Formula & Space group & System & Theory & Remark & Result \\
\hline
PtZrSi3 & #10 & on the lattice of ZrNiSi3 & HSE03 & - & theoretical band gap 0.00 eV \\
Al2La2SrGe4 & #1 & Cm order & r²SCAN & - & average DOS within approximately ±0.4 eV of the Fermi level 0.430 states/eV per atom \\
SnZr2SrBa2O9 & #164 & - & HSE06 & - & theoretical E_g^dir 5.750 eV; hole conductivity effective mass (directional harmonic mean) 1.172 m_0 \\
Ga2Al4N3P3 & Cm & +2% biaxial strain in the (100) plane & mTASK & - & theoretical band gap 1.32 eV \\
InScB2N4 & P3m1 & - & PBEsol & - & hole conductivity effective mass (directional harmonic mean) 0.647 m_0; 50th-percentile optical transition energy 5.959 eV \\
rock-salt gallium arsenide & #225 & on the lattice of GaP & LDA (VWN) & - & average DOS within approximately ±0.2 eV of the Fermi level 0.486 states/eV per atom; average electron speed at the Fermi level 10.09 10⁵ m/s \\
BiKSTe & #8 & - & LDA & - & energy measured from that of the R3m ordering with an unlike-pair fraction of 33% 102.2 meV atom⁻¹ \\
Al4Ag3LiBa2 & #115 & - & r²SCAN & - & average DOS within approximately ±0.2 eV of the Fermi level 0.584 states/eV per atom \\
Mn3Al3SiGe2 & Amm2 & - & PBEsol & - & ΔE_f -0.32 eV atom⁻¹ \\
AlInCu2O4 & #10 & - & r²SCAN & - & unit-cell edge length a 5.406 angstrom; lattice parameter b 3.059 angstrom; c-axis lattice parameter 5.989 angstrom; ρ 5.869 g/cc; nearest-neighbor distance averaged over all atoms 1.891 angstrom; angle between the a and c axes of the conventional cell 108.0 degrees \\
carbon diselenide & #62 & at 8 GPa & rVV10 & - & theoretical E_g^dir 0.780 eV \\
Ag2TiF6 & P-31m & - & HSE06+BSE & - & electron–hole binding energy of the lowest direct excitonic state 1.395 eV; E_X (lowest bright state) 3.047 eV; n_BSE(589 nm) 1.846 \\
ZnHgSe2 & #26 & - & HSE06 & - & ρ 6.727 g/cc; nearest-neighbor distance averaged over all atoms 2.521 angstrom; unit-cell edge length a 4.173 angstrom; lattice parameter b 7.283 angstrom; c-axis lattice parameter 6.886 angstrom; average of the 4 shortest interatomic distances from the Hg site 2.666 angstrom \\
SrMnAs2 & I4/mmm & at 1.5 GPa & rVV10 & - & largest on-site spin moment 2.924 Bohr magnetons \\
Cu2GaLaCa2Se6 & #6 & - & HSE06 & - & V/N 23.9 Å3/atom \\
Hf3Ti3Ru4Ir2 & P4/mmm & - & PBEsol & - & elastic modulus C33 371.4 GPa; elastic modulus C44 89.22 GPa; Voigt-Reuss-Hill Poisson ratio ν_VRH 0.327; longitudinal acoustic velocity (polycrystalline average) 5.095 km s⁻¹; polycrystalline shear wave velocity 2.582 km s⁻¹; Debye characteristic temperature from elastic data 345.2 K \\
Cu2BiYTe4 & #10 & - & mBJ & doubtful & hole conductivity effective mass (directional harmonic mean) 0.654 m_0 \\
Ti4C5 & #87 & on the lattice of Ti4N5 & r²SCAN & - & theoretical band gap 0.00 eV \\
HgKO & #12 & - & PBEsol & doubtful & mean clamped-ion dielectric constant 4.959; zero-frequency electronic refractive index (directional average) 2.227 \\
CoNi3Pd4 & R3m & - & MACE-MPA-0 (machine-learned potential) & without LO-TO splitting & maximum zone-center phonon frequency (no LO-TO splitting) 260 1/cm \\
Li2WF6 & P-31c & - & PET-MAD-S 1.6 (machine-learned potential) & - & ω_max(Γ) of the simulation cell 620.9 1/cm; energy measured from that of the P-31m ordering with an unlike-pair fraction of 67% 47.53 meV atom⁻¹ \\
KBrF6 & R-3m & - & PBEsol & - & V/N 15.4 Å3/atom \\
Ba4N2S & Fd-3m & - & HSE06 & - & theoretical band gap 1.51 eV \\
BiMnRbCl6 & #149 & on the lattice of CsMnBiCl6 & r²SCAN & - & net magnetization 0.56 μ_B/atom \\
CuHfGeSi & #129 & - & LDA & doubtful: it includes the strain energy of another functional's geometry & ΔE_f -0.52 eV atom⁻¹ \\
SnCo & #12 & - & PET-OMat-S (machine-learned potential) & - & V/N 16.6 Å3/atom \\
Co2HfMg & #225 & - & PBEsol & - & ΔE_f -0.23 eV atom⁻¹ \\
Rb2LiAsF6 & Fm-3m & - & r²SCAN & doubtful & electron band mass 1.44 m_0 \\
C7Cl5N & #7 & - & rVV10 & - & ΔE_f 0.03 eV atom⁻¹ \\
Hg2ZrSb & #119 & - & r²SCAN & - & lowest zone-center optical phonon frequency (negative if imaginary) 42.74 1/cm \\
AgGe2P3 & #44 & - & r²SCAN & - & B_0 78 GPa \\
BaLi4P2 & R-3m & - & r²SCAN & - & V/N 19.1 Å3/atom \\